rev-vdW-DF2 predicts that the neutral point defect W(i) in NbWTe4 in P-6m2 (vs. pure elements, 24 atoms/cell) has a formation energy of 2.4 eV.
PBE+D3(BJ) gives a neutral S-on-Ga antisite in InGaS2 in P-3m1 (under +0.75% of biaxial strain in the (0001) plane, 32-atom cell, from the pure elements) (remark: doubtful) a formation energy of 2.5 eV.
PET-OMat-S (machine-learned potential) predicts that the neutral point defect Au(Pt) in PtAuIn4 in R-3m (vs. pure elements, 24 atoms/cell) has a formation energy of 0.7 eV.
SevenNet-l3i5 (machine-learned potential) predicts that the neutral point defect V(O) (site 2 of 8) in SnGeSi6O16 in C2 (vs. pure elements, 24 atoms/cell) has a formation energy of 5.1 eV.
GGA-PBEsol predicts that the neutral point defect V(Mo) in HfZrWMo3 in R3m (vs. pure elements, 24 atoms/cell) has a formation energy of 3.6 eV.
GGA-PBEsol gives the neutral point defect V(C) (5-fold site) in ScAl3C3 in P6_3/mmc (vs. pure elements, 42 atoms/cell) (remark: doubtful) a formation energy of 2.4 eV.
GGA-PBEsol predicts that the neutral point defect V(Si) in low cristobalite (silica) (24-atom cell, O-rich growth conditions) has a formation energy of 7.4 eV.
MACE-MPA-0 (machine-learned potential) predicts that the neutral point defect V(C) (next to 5 Ta and 1 Zr) in ZrTa3C4 in P2_1/m (vs. pure elements, 32 atoms/cell) has a formation energy of 0.7 eV.
GGA-PBE gives the neutral point defect V(O) (5-fold site) in LTO lanthanum cuprate (vs. pure elements, 28 atoms/cell) a formation energy of 4.1 eV.
GGA-PBEsol gives the neutral point defect V(Sb) in In4PAs2Sb in Cmmm (vs. pure elements, 32 atoms/cell) a formation energy of -0.2 eV.
PET-OMAD-S (machine-learned potential) gives the neutral point defect V(Si) (next to 3 Mo, 5 Si and 2 W) in W2MoSi6 in Fmmm (vs. pure elements, 27 atoms/cell) a formation energy of 2.3 eV.
MACE-MPA-0 (machine-learned potential) gives a neutral H vacancy in SrBaH4 in P4/mmm (24-atom cell, from the pure elements) a formation energy of 0.6 eV.